First-principles data

Task: estimate the DFT-PBEsol result for NiAgRuCu2Al5 (Cm) (remark: doubtful: the cell and its end members may not have kept one structure).
Answer: mixing enthalpy with respect to Cm NiAg2Cu2Al5 and Cm NiRu2Cu2Al5 -7.690 meV atom⁻¹